HfTiBi intermetallic (Pnma, #62), (1 0 0) slab, 10.9 Å film / r²SCAN+SOC / work function: 3.09 eV
AlIn$_2$PAs$_2$ (P$\bar{3}$m1, #164), (10$\bar{1}$0) slab, 13.4 Å film / r²SCAN / work function: 4.63 eV
LaIrAs$_2$ (lanthanum iridium arsenide), (11$\bar{2}$0) thin film, about 10 Å thick (on the ordered crystal's own axes) / r²SCAN / work function: 3.78 eV
Rh$_5$Al intermetallic (P4/mmm, #123), (1 0 1) slab, 10.6 Å film / r²SCAN+SOC / work function: 4.53 eV
Sc3Zr2N4 (R-3m), (10-11) surface, 5.5 Å film / LDA / work function: 3.56 eV
Sc3Mo4 (I4/mmm), (101) surface, 9.4 Å film / PBEsol / work function: 3.71 eV
Co$_2$PdNi intermetallic (P$\bar{6}$m2, #187), (11$\bar{2}$0) slab, 5.1 Å film / PBEsol / work function: 4.62 eV
CrIr$_5$ intermetallic (P$\bar{6}$2m, #189), (10$\bar{1}$0) slab, 16.2 Å film / optB86b-vdW / work function: 5.28 eV
Hf2ZrC2N (P-3m1), (11-20) surface, 6.5 Å film / r²SCAN / work function: 3.14 eV
Ir3Rh2 (I4/mmm), (110) surface, 5.7 Å film / r²SCAN / work function: 5.22 eV
Sc$_6$Rh$_5$Ge (scandium rhodium germanide) (Immm, #71), (0 0 1) slab, 20.5 Å film / HSE03 / work function: 3.75 eV
NbMnFeAl (F-43m), (110) surface, 8.3 Å film / PBEsol / work function: 4.64 eV
SrZn2Sn2 (P21/m), (010) surface, 6.8 Å film / HSE06 / work function: 4.11 eV
MgRu$_2$Al$_3$ intermetallic, (110) thin film, about 9 Å thick (on the ordered crystal's own axes) / LDA / work function: 4.61 eV
GdSi (gadolinium silicide), (010) thin film, about 8 Å thick, with Ti for the outermost Gd / HISS (remark: doubtful) / work function: 4.69 eV
Ca$_3$Ni$_4$In$_4$ intermetallic (I$\bar{4}$3m, #217), (0 0 1) slab, 3.8 Å film / HSE06 / work function: 4.27 eV
La2Pd2Au3 (C2/m), (001) surface, 20.1 Å film / r²SCAN / work function: 4.39 eV
NbPt$_2$ intermetallic (I4/mmm, #139), (1 1 0) slab, 9.6 Å film / r²SCAN / work function: 4.83 eV
Au$_2$SnSb$_2$ (gold tin antimonide) (R$\bar{3}$m, #166), (10$\bar{1}$1) slab, 10.6 Å film / r²SCAN / work function: 4.67 eV
RhNiP (P-62m), (10-10) surface, 5.1 Å film / PBEsol / work function: 4.97 eV
CrRh4 (I4/m), (110) surface, 12.6 Å film / BLYP / work function: 4.04 eV
Sb$_3$Te$_2$Se$_2$ (C2/m, #12), (1 1 0) slab, 12.2 Å film / HSE06 / work function: 4.18 eV
Ti$_2$Ni intermetallic, (101) thin film, about 14 Å thick ({310} on the underlying cubic axes) / LDA / work function: 2.78 eV
ZrNiSi (zirconium nickel silicide) (I4/mmm, #139), (0 0 1) slab, 12.9 Å film / BEEF-vdW / work function: 3.21 eV
MoCo$_3$Al$_2$ intermetallic (P4/mmm, #123), (1 0 1) slab, 13.1 Å film / LDA / work function: 4.39 eV
Ge4C, (11-20) film, about 7 Å thick ({110} on the underlying cubic axes), with Sn for the outermost Ge / r²SCAN / work function: 4.41 eV
ScAgGe (scandium silver germanide) (P$\bar{6}$2m, #189), (10$\bar{1}$0) slab, 19.7 Å film / PBEsol / work function: 3.89 eV
NbCuSn (Pnma), (010) surface, 7.8 Å film / r²SCAN / work function: 4.25 eV
MgYAl4 (Immm), (100) surface, 6.7 Å film / LDA / work function: 4.26 eV
HfCrP (hafnium chromium phosphide), (001) thin film, about 8 Å thick, with Fe for the outermost Hf / mBEEF (remark: doubtful) / work function: 4.57 eV
TaAsTe (Immm, #71), (0 0 1) slab, 6.4 Å film / HSE06 / work function: 4.88 eV
MgMnGe (magnesium manganese germanide) (P4/nmm, #129), (1 0 0) slab, 3.8 Å film / PBEsol / work function: 4.12 eV